Calculated properties

Q: What does r²SCAN give for TcLaBaN₄ (P2₁/m)?
A: The m_e* along b is 0.95 m_0, the electron effective mass m_e* at 5° from c is 1.0 m_0 and the effective mass of conduction electrons along a direction inclined 5° to the reciprocal lattice vector a* is 6.4 m_0.